Calculated properties

compound, system, method, remark, bond-averaged F-Ge ICOHP for added F atoms with Ge coordination number 1 [eV], mean fluorine–germanium bond order (ICOBI) for added fluorine bound to 1 Ge
"fluorinated rutile GeO2(110), with 5.6 terminal F and 5.6 bridging F per nm², after adsorbing 7.5 HF per nm²", 1.07 nm² cell, r2SCAN+rVV10, "a rebuilt layer, which a real surface needn't reach; from a provisional projection; sensitive to the slab's thickness", -7.74, 0.66
(2×1)-reconstructed Ge(100) with one H on every dimer atom after H→F exchange of 4.7 per nm², surface unit cell of 1.28 nm², r2SCAN+rVV10, from a provisional projection, -6.99, 0.69